Computed values

Calculations on YTiSbO6 (P312) with TASK yield a calculated energy band gap of 3.90 eV.
With HSE06 hybrid DFT, we obtain for ZnPbP8 (P2_1/m) a calculated energy band gap of 0.59 eV.
Calculations on HfTaPS (Imm2) with r2SCAN meta-GGA yield a calculated density of 10.67 g cm⁻³, a formation energy ΔEcp relative to the most competing phases of 57 meV per atom, a crystal binding energy relative to isolated atoms of 6.47 eV atom⁻¹ and a D(EF) of 0.03 per eV per atom.
Calculations on Cs3BiTe3 (Pnma) (non-spin-polarized) with r2SCAN+rVV10 yield a calculated density of 4.60 g cm⁻³ and a crystal binding energy relative to isolated atoms of 2.73 eV atom⁻¹.
With r2SCAN, Reuss's bound at 300 K, we obtain for Mg2Ni4SnSb (P4/mmm) a r2SCAN Reuss-averaged bulk modulus at room temperature of 119.0 GPa.
Calculations on Pt2HfO6 (Pnnm) with r2SCAN meta-GGA yield a magnetic moment of 0.00 μ_B/atom.
With r2SCAN+rVV10, we obtain for Co3Se4 (C2/m) a shear modulus μ of 53 GPa and a modulus of elasticity in tension of 132 GPa.
With r2SCAN meta-GGA, we obtain for Ni2Al3Si (R3m) a calculated density of 4.38 g cm⁻³, a formation energy ΔEcp relative to the most competing phases of 49 meV per atom, a crystal binding energy relative to isolated atoms of 4.61 eV atom⁻¹ and a D(EF) of 0.38 per eV per atom.
Calculations on Hf6MoN7 (R-3) with r2SCAN meta-GGA yield a shear modulus μ of 139 GPa and a modulus of elasticity in tension of 359 GPa.
With r2SCAN meta-GGA, we obtain for FeRuSi2 (P2_1) a shear modulus μ of 109 GPa and a modulus of elasticity in tension of 278 GPa.
Calculations on Hf3Se4 (P63/mmc) with r2SCAN+rVV10 yield a bulk modulus B0 of 59 GPa.
Calculations on a (201)-oriented surface of Sm5Ir3 (P4/ncc) with r2SCAN meta-GGA yield a WF of 2.82 eV.
Calculations on Nb2MoB2C2 (R-3m) with rev-vdW-DF2 yield a cell volume per atom of 10.1 Å³ per atom.
Calculations on ThBiSb (I4/mmm) with r2SCAN+rVV10 yield a calculated density of 10.13 g cm⁻³, a formation energy ΔEcp relative to the most competing phases of 16 meV per atom, a crystal binding energy relative to isolated atoms of 4.72 eV atom⁻¹ and a D(EF) of 0.30 per eV per atom.
Calculations on In2S3 (R3m) with HSE06 hybrid DFT yield a calculated energy band gap of 2.01 eV. As measured, In2S3 (β, I41/amd) has a band gap of 2.1 eV (indirect).
With r2SCAN meta-GGA, we obtain for Sr4HgSi (P2_1/m) an E_f of -0.41 eV atom⁻¹.